DFT results

With PBEsol, we obtain for CuCo2Ti3 (P4/mmm) (-1.5% biaxial strain in the (001) plane) a net spin moment of 0.21 μB/atom.

With r2SCAN, we obtain for Ru2CuAl3 (Cmmm) (at 2.5 GPa) a longest Al bond length in the first coordination shell of 3.039 Å and a relative change in volume ΔV/V_0 of -1.270 %.